First-principles data

## Ga₂ZnRh₄Fe (#123)
r²SCAN results
volume dependence of the magnetic moment, ∂ln m/∂ln V: 0.32
B: 213 GPa

## ZnV3O7 (Pnma)
r²SCAN+U results
volume dependence of the magnetic moment, ∂ln m/∂ln V: 0.15
B: 76.3 GPa